Task: estimate the HSE06+D3 result for B2SbAs [I-42d, tetragonal].
Answer: calculated minimum direct energy gap 1.53 eV, calculated band gap with SOC 1.38 eV, ρ 6.01 g cm⁻³ and energy above the lowest-energy combination of other phases 232 meV per atom

Q: What does r2SCAN meta-GGA give for SmAgS2 [Pnma, orthorhombic] (remark: 4f moments left out)?
A: The magnetic moment is 0.00 μB per atom.

Task: estimate the r2SCAN meta-GGA result for Mn2Ni3Sn2 [P-4m2, tetragonal].
Answer: magnetic moment 1.19 μB per atom

Task: estimate the r2SCAN meta-GGA result for an Ag_i center in TlBa2F7 [R-3, rhombohedral] (remark: may include the filling of a band).
Answer: interstitial silver binding energy 0.07 eV

Q: What does r2SCAN+rVV10 give for LaAlN2 [I-42d, tetragonal]?
A: The V/N is 14.0 Å^3/atom.

Task: estimate the r2SCAN meta-GGA result for Gd2RhAg [P4/mmm, tetragonal] (remark: the magnetic order is undecided).
Answer: highest magnetic moment on any atom 7.11 μ_B, spontaneous magnetization 0.00 T, unsigned degree of spin polarisation at E_F 0.00 % and energy by which FM order is favored over the best competing order 0.0 meV per magnetic atom

Q: What does HSE06 hybrid DFT give for InAl2SbAs2 [Cmc21, orthorhombic]?
A: The calculated bandgap is 1.58 eV.

Q: What does PET-MAD, on structures that it relaxed and DFT didn't give for the (0001) face of RuIr2Zn9 [P63/mmc, hexagonal] (remark: on (0001), next to Ir)?
A: The dissociative adsorption barrier of gas-phase CH4 (MLIP, on MLIP-relaxed structures) is 0.79 eV, the energy barrier for CH4(ads) dissociation from a machine learning force field (MLFF), with structures optimised by the same model is 0.97 eV, the MLIP transition-state energy for CH4 dissociation on MLIP-relaxed structures is 0.79 eV and the E_ads(dissociated CH4, adjacent fragments, MLIP//MLIP) is 0.39 eV.

Q: What does r2SCAN+rVV10 give for the (10-12) face of Ni8In4TaTe8 [P63/mmc, hexagonal] (no spin)?
A: The surface energy per unit area is 1.00 J/m².

Q: What does HSE06 hybrid DFT give for Nd8(CN2)3N6 [P21/m, monoclinic]?
A: The ρ is 5.76 g cm⁻³ and the energy above the lowest-energy combination of other phases is 42 meV per atom.

Task: estimate the r2SCAN+U result for CuBe4O5 [P42/mmc, tetragonal].
Answer: shear modulus G 101 GPa and modulus of elasticity in tension 261 GPa

Task: estimate the r2SCANh result for OsIrSiP7 [Pc].
Answer: E_form -0.55 eV/atom